[harmonic transition-state theory on rev-vdW-DF2] MoOCl₄* + B* → MoOCl₃* + BCl* on Mo(110) (remark: this method missed its lab check on barriers; the barrier may be far too high, as the path may not begin at the reactant's lowest pose): 200 °C forward rate constant per site at unit coverages, log10(k/s⁻¹) = 5.1, 300 °C forward rate constant per site at unit coverages, log10(k/s⁻¹) = 6.5, 400 °C forward rate constant per site at unit coverages, log10(k/s⁻¹) = 7.4, log10 kb (s⁻¹ per site, unit coverages) at 300 °C = 2.8
[harmonic transition-state theory on rev-vdW-DF2] the reaction Rh(C2H4)(Cp)* → Rh(Cp)* + C2H4* on Rh(211) (remark: this method missed its lab check on barriers): base-10 logarithm of the forward reaction rate constant in s⁻¹ at 200 °C = 10.9, base-10 logarithm of the forward reaction rate constant in s⁻¹ at 300 °C = 11.3, base-10 logarithm of the forward reaction rate constant in s⁻¹ at 400 °C = 11.7, log10 kb (s⁻¹ per site, unit coverages) at 300 °C = 4.0
[harmonic transition-state theory on rev-vdW-DF2] the reaction Si3H8* → SiH3SiH2SiH2* + H* on Si-terminated C54-TiSi2(111) (remark: this method missed its lab check on barriers; it probably has a faster way to split): base-10 logarithm of the forward reaction rate constant in s⁻¹ at 200 °C = 11.2, base-10 logarithm of the forward reaction rate constant in s⁻¹ at 300 °C = 11.5, base-10 logarithm of the forward reaction rate constant in s⁻¹ at 400 °C = 11.7, log10 kb (s⁻¹ per site, unit coverages) at 300 °C = 8.3, common logarithm of the reaction probability per molecule striking the surface from the gas at 300 °C = -0.2
[harmonic transition-state theory on r2SCAN+rVV10//rev-vdW-DF2] elementary step cyclo[CH₂CH₂CHCHCH]* → CpH* + H* over Ru(101̄1) (remark: the same calculation in rev-vdW-DF2 missed its lab check on barriers): base-10 logarithm of the forward reaction rate constant in s⁻¹ at 200 °C = 12.6, base-10 logarithm of the forward reaction rate constant in s⁻¹ at 300 °C = 12.8, base-10 logarithm of the forward reaction rate constant in s⁻¹ at 400 °C = 12.9, log10 kb (s⁻¹ per site, unit coverages) at 300 °C = 5.2
[harmonic transition-state theory on r2SCAN+rVV10//rev-vdW-DF2] reaction Al(CH₃)₂* + TiCl₄* → Al(CH₃)₂Cl* + TiCl₃* on the Al-terminated Al₃Ti(110) surface (remark: the same calculation in rev-vdW-DF2 missed its lab check on barriers; may include the slab's own magnetism; further bonds break past the saddle): 200 °C forward rate constant per site at unit coverages, log10(k/s⁻¹) = 7.3, 300 °C forward rate constant per site at unit coverages, log10(k/s⁻¹) = 8.3, 400 °C forward rate constant per site at unit coverages, log10(k/s⁻¹) = 8.9
[harmonic transition-state theory on rev-vdW-DF2] surface reaction Al(CH₃CH(CH₂)CH₃)(ads) → Al(ads) + CH₃CH(CH₂)CH₃(ads) on Al₃Ta(110) with Al termination (remark: this method missed its lab check on barriers): base-10 logarithm of the forward reaction rate constant in s⁻¹ at 200 °C = 6.3, base-10 logarithm of the forward reaction rate constant in s⁻¹ at 300 °C = 7.4, base-10 logarithm of the forward reaction rate constant in s⁻¹ at 400 °C = 8.2, log10 kb (s⁻¹ per site, unit coverages) at 300 °C = 6.7
[harmonic transition-state theory on rev-vdW-DF2] splitting of surface-bound Mo(NH)(PF₃)₃ into surface-bound MoN(PF₃)₃ and one hydrogen adatom on the (001) face of beta-Mo₂N terminated by molybdenum and nitrogen (remark: this method missed its lab check on barriers): base-10 logarithm of the forward reaction rate constant in s⁻¹ at 200 °C = 2.8, base-10 logarithm of the forward reaction rate constant in s⁻¹ at 300 °C = 4.7, base-10 logarithm of the forward reaction rate constant in s⁻¹ at 400 °C = 6.1
[harmonic transition-state theory on RPBE//rev-vdW-DF2] formation of HCl* and OH* from H₂O* and Cl* on Ni-terminated δ-Ni₂Si(100), axes chosen so that b < a < c (remark: a lower minimum lies just before the saddle): 200 °C forward rate constant per site at unit coverages, log10(k/s⁻¹) = 4.3, 300 °C forward rate constant per site at unit coverages, log10(k/s⁻¹) = 5.5, 400 °C forward rate constant per site at unit coverages, log10(k/s⁻¹) = 6.4
[harmonic transition-state theory on r2SCAN+rVV10//rev-vdW-DF2] loss of one H atom from adsorbed CH₂CHCH to the Cu(111) surface, leaving CHCHCH* and H* (remark: the same calculation in rev-vdW-DF2 missed its lab check on barriers): base-10 logarithm of the forward reaction rate constant in s⁻¹ at 200 °C = 3.6, base-10 logarithm of the forward reaction rate constant in s⁻¹ at 300 °C = 5.3, base-10 logarithm of the forward reaction rate constant in s⁻¹ at 400 °C = 6.5, log10 kb (s⁻¹ per site, unit coverages) at 300 °C = 7.4
[harmonic transition-state theory on optB88-vdW//rev-vdW-DF2] SiH* + * → H* + Si* on Ni(111), with * a surface site (remark: the same calculation in rev-vdW-DF2 missed its lab check on barriers; the saddle is mainly another motion than the bond's breaking): base-10 logarithm of the forward reaction rate constant in s⁻¹ at 200 °C = 7.2, base-10 logarithm of the forward reaction rate constant in s⁻¹ at 300 °C = 8.3, base-10 logarithm of the forward reaction rate constant in s⁻¹ at 400 °C = 9.0, log10 kb (s⁻¹ per site, unit coverages) at 300 °C = 7.0
[harmonic transition-state theory on rev-vdW-DF2] CNH* → NH* + C* on Al/Sc-terminated Al₃Sc(111) (remark: this method missed its lab check on barriers): base-10 logarithm of the forward reaction rate constant in s⁻¹ at 200 °C = 10.1, base-10 logarithm of the forward reaction rate constant in s⁻¹ at 300 °C = 10.6, base-10 logarithm of the forward reaction rate constant in s⁻¹ at 400 °C = 11.0
[harmonic transition-state theory on r2SCAN+rVV10//rev-vdW-DF2] the reaction HCl* → Cl* + H* on Si-terminated NiSi2(111) (remark: the same calculation in rev-vdW-DF2 missed its lab check on barriers): base-10 logarithm of the forward reaction rate constant in s⁻¹ at 200 °C = 9.7, base-10 logarithm of the forward reaction rate constant in s⁻¹ at 300 °C = 10.0, base-10 logarithm of the forward reaction rate constant in s⁻¹ at 400 °C = 10.3, log10 kb (s⁻¹ per site, unit coverages) at 300 °C = -2.6, common logarithm of the reaction probability per molecule striking the surface from the gas at 300 °C = -2.2
[harmonic transition-state theory on r2SCAN+rVV10//rev-vdW-DF2] reaction SiF2I* → SiFI* + F* on Si-terminated ZrSi2(021) (axes c < a < b) (remark: the same calculation in rev-vdW-DF2 missed its lab check on barriers): base-10 logarithm of the forward reaction rate constant in s⁻¹ at 200 °C = 1.0, base-10 logarithm of the forward reaction rate constant in s⁻¹ at 300 °C = 3.0, base-10 logarithm of the forward reaction rate constant in s⁻¹ at 400 °C = 4.4, log10 kb (s⁻¹ per site, unit coverages) at 300 °C = 1.2
[harmonic transition-state theory on r2SCAN+rVV10//rev-vdW-DF2] reaction Mo(Cp)* → Mo(cyclo[CCHCHCHCH])* + H* on Si-terminated hexagonal MoSi2(10-11) (remark: the same calculation in rev-vdW-DF2 missed its lab check on barriers): base-10 logarithm of the forward reaction rate constant in s⁻¹ at 200 °C = -3.3, base-10 logarithm of the forward reaction rate constant in s⁻¹ at 300 °C = -0.6, base-10 logarithm of the forward reaction rate constant in s⁻¹ at 400 °C = 1.3, log10 kb (s⁻¹ per site, unit coverages) at 300 °C = -1.8
[harmonic transition-state theory on rev-vdW-DF2] CH₃C(O)NCH₂* + O* → CH₃C(O)NCH* + OH* on Ir(111) (remark: this method missed its lab check on barriers): 200 °C forward rate constant per site at unit coverages, log10(k/s⁻¹) = -0.3, 300 °C forward rate constant per site at unit coverages, log10(k/s⁻¹) = 2.0, 400 °C forward rate constant per site at unit coverages, log10(k/s⁻¹) = 3.7, log10 kb (s⁻¹ per site, unit coverages) at 300 °C = 5.4
[harmonic transition-state theory on rev-vdW-DF2] SiH₃N(C(CH₃)(NCH₃))(CH₃)* → Me-amd* + SiH₃* on the Co/Si-terminated CoSi(100) surface, Me-amd: N,N'-dimethylacetamidinate (remark: this method missed its lab check on barriers; it probably has a faster way to split; only an estimate, as no saddle converged): base-10 logarithm of the forward reaction rate constant in s⁻¹ at 200 °C = 11.2, base-10 logarithm of the forward reaction rate constant in s⁻¹ at 300 °C = 11.4, base-10 logarithm of the forward reaction rate constant in s⁻¹ at 400 °C = 11.6, log10 kb (s⁻¹ per site, unit coverages) at 300 °C = 7.5, common logarithm of the reaction probability per molecule striking the surface from the gas at 300 °C = 0.0
[harmonic transition-state theory on RPBE//rev-vdW-DF2] the reaction C2H5* → CH3* + CH2* on Si-terminated CoSi2(111): base-10 logarithm of the forward reaction rate constant in s⁻¹ at 200 °C = -6.2, base-10 logarithm of the forward reaction rate constant in s⁻¹ at 300 °C = -3.0, base-10 logarithm of the forward reaction rate constant in s⁻¹ at 400 °C = -0.6, log10 kb (s⁻¹ per site, unit coverages) at 300 °C = -1.0
[harmonic transition-state theory on rev-vdW-DF2] CF₃CCHC(CF₃)O* → CF₃CCHC(CF₂)O* + F* on the Al-terminated θ-CuAl₂(001) surface (remark: this method missed its lab check on barriers; the surface itself rearranges): base-10 logarithm of the forward reaction rate constant in s⁻¹ at 200 °C = 9.9, base-10 logarithm of the forward reaction rate constant in s⁻¹ at 300 °C = 10.5, base-10 logarithm of the forward reaction rate constant in s⁻¹ at 400 °C = 10.9
[harmonic transition-state theory on RPBE//rev-vdW-DF2] the reaction CH3CHCHC(CH3)O* → CH3CCHC(CH3)O* + H* on Al/Ni-terminated NiAl(110) (remark: the reactant is unbound in this method, so this means little): base-10 logarithm of the forward reaction rate constant in s⁻¹ at 200 °C = 5.7, base-10 logarithm of the forward reaction rate constant in s⁻¹ at 300 °C = 7.1, base-10 logarithm of the forward reaction rate constant in s⁻¹ at 400 °C = 8.1
[harmonic transition-state theory on r2SCAN+rVV10//rev-vdW-DF2] formation of Co(TMEDA)Cl* and AlH₃Cl* from Co(TMEDA)Cl₂* and AlH₃* over Al/Co-terminated CoAl(110), tmeda: tetramethylethylenediamine (remark: the same calculation in rev-vdW-DF2 missed its lab check on barriers; the energy of spin polarization is rev-vdW-DF2's; may be too high, as its change with spin is borrowed; only an estimate, as no saddle converged; the slab's lower magnetic state isn't used; further bonds break past the saddle): 200 °C forward rate constant per site at unit coverages, log10(k/s⁻¹) = 11.1, 300 °C forward rate constant per site at unit coverages, log10(k/s⁻¹) = 11.3, 400 °C forward rate constant per site at unit coverages, log10(k/s⁻¹) = 11.5, log10 kb (s⁻¹ per site, unit coverages) at 300 °C = 4.9
[harmonic transition-state theory on rev-vdW-DF2] transfer of the cyclo-CCHCHCHCH ligand from the Co adatom of Co(cyclo-CCHCHCHCH)* to the Co(0001) surface (remark: this method missed its lab check on barriers; the saddle has no imaginary mode on a rigid slab): base-10 logarithm of the forward reaction rate constant in s⁻¹ at 200 °C = 4.8, base-10 logarithm of the forward reaction rate constant in s⁻¹ at 300 °C = 6.1, base-10 logarithm of the forward reaction rate constant in s⁻¹ at 400 °C = 7.1, log10 kb (s⁻¹ per site, unit coverages) at 300 °C = 11.1
[harmonic transition-state theory on rev-vdW-DF2] elementary step Ta(NH)F₅* → Ta(HF)NF₄* on the N termination of ε-TaN(101̄1) (remark: this method missed its lab check on barriers; a lower path, on which other bonds change too, may exist; the barrier may be far too high, as the path may not begin at the reactant's lowest pose; only an estimate, as no saddle converged): base-10 logarithm of the forward reaction rate constant in s⁻¹ at 200 °C = -7.6, base-10 logarithm of the forward reaction rate constant in s⁻¹ at 300 °C = -3.8, base-10 logarithm of the forward reaction rate constant in s⁻¹ at 400 °C = -1.2, log10 of the reverse rate coefficient in s⁻¹ at 300 °C = 8.8
[harmonic transition-state theory on rev-vdW-DF2] reaction RuCp2* → Ru(cyclo[CCHCHCHCH])(Cp)* + H* on Ru/Si-terminated CsCl-type RuSi(110) (remark: this method missed its lab check on barriers; the barrier may be too low, as DFT didn't follow the whole path): base-10 logarithm of the forward reaction rate constant in s⁻¹ at 200 °C = 9.9, base-10 logarithm of the forward reaction rate constant in s⁻¹ at 300 °C = 10.3, base-10 logarithm of the forward reaction rate constant in s⁻¹ at 400 °C = 10.6, log10 kb (s⁻¹ per site, unit coverages) at 300 °C = 1.0, common logarithm of the reaction probability per molecule striking the surface from the gas at 300 °C = -1.1
[harmonic transition-state theory on r2SCAN+rVV10//rev-vdW-DF2] SiCl₃F* → SiCl₂F* + Cl* on Ni/Si-terminated NiSi(111) (remark: the same calculation in rev-vdW-DF2 missed its lab check on barriers): base-10 logarithm of the forward reaction rate constant in s⁻¹ at 200 °C = 5.7, base-10 logarithm of the forward reaction rate constant in s⁻¹ at 300 °C = 6.9, base-10 logarithm of the forward reaction rate constant in s⁻¹ at 400 °C = 7.7, log10 kb (s⁻¹ per site, unit coverages) at 300 °C = -6.8, common logarithm of the reaction probability per molecule striking the surface from the gas at 300 °C = -5.9
[harmonic transition-state theory on optB88-vdW//rev-vdW-DF2] Mo(OH)* + H* → Mo* + H₂O* on Mo₅Si₃ (110), Si-terminated surface (remark: the same calculation in rev-vdW-DF2 missed its lab check on barriers; probably too high; only an estimate, as no saddle converged): 200 °C forward rate constant per site at unit coverages, log10(k/s⁻¹) = -7.2, 300 °C forward rate constant per site at unit coverages, log10(k/s⁻¹) = -3.6, 400 °C forward rate constant per site at unit coverages, log10(k/s⁻¹) = -1.0, log10 kb (s⁻¹ per site, unit coverages) at 300 °C = 13.1
[harmonic transition-state theory on optB88-vdW//rev-vdW-DF2] reaction Ir(Cp)* + H* → Ir* + CpH* on Al/Ir-terminated IrAl(110) (remark: the same calculation in rev-vdW-DF2 missed its lab check on barriers; only an estimate, as no saddle converged): 200 °C forward rate constant per site at unit coverages, log10(k/s⁻¹) = -18.3, 300 °C forward rate constant per site at unit coverages, log10(k/s⁻¹) = -13.2, 400 °C forward rate constant per site at unit coverages, log10(k/s⁻¹) = -9.7, log10 kb (s⁻¹ per site, unit coverages) at 300 °C = -2.2
[harmonic transition-state theory on optB88-vdW//rev-vdW-DF2] reaction Al(CH3CH(CH2)CH3)2(CH2CHCH2)* → Al(CH3CH(CH2)CH3)(CH2CHCH2)* + CH3CH(CH2)CH3* on Al/Rh-terminated RhAl(110) (remark: the same calculation in rev-vdW-DF2 missed its lab check on barriers; a bond is so stretched that an adsorbate may be little more than its pieces; no saddle was found on the path): base-10 logarithm of the forward reaction rate constant in s⁻¹ at 200 °C = 11.2, base-10 logarithm of the forward reaction rate constant in s⁻¹ at 300 °C = 11.6, base-10 logarithm of the forward reaction rate constant in s⁻¹ at 400 °C = 12.0
[harmonic transition-state theory on RPBE//rev-vdW-DF2] reaction Al(C₂H₅)₂F(a) → Al(C₂H₅)₂(a) + F(a) on Al-terminated γ-TiAl(110) (remark: a reactant or product has no intact minimum): base-10 logarithm of the forward reaction rate constant in s⁻¹ at 200 °C = 8.5, base-10 logarithm of the forward reaction rate constant in s⁻¹ at 300 °C = 9.3, base-10 logarithm of the forward reaction rate constant in s⁻¹ at 400 °C = 9.9, common logarithm of the reaction probability per molecule striking the surface from the gas at 300 °C = -4.5
[harmonic transition-state theory on optB88-vdW//rev-vdW-DF2] dissociation of adsorbed OSiO into SiO* and O* on Si-terminated Mo₃Si(110) (remark: the same calculation in rev-vdW-DF2 missed its lab check on barriers): base-10 logarithm of the forward reaction rate constant in s⁻¹ at 200 °C = 2.1, base-10 logarithm of the forward reaction rate constant in s⁻¹ at 300 °C = 4.0, base-10 logarithm of the forward reaction rate constant in s⁻¹ at 400 °C = 5.4, log10 kb (s⁻¹ per site, unit coverages) at 300 °C = 8.5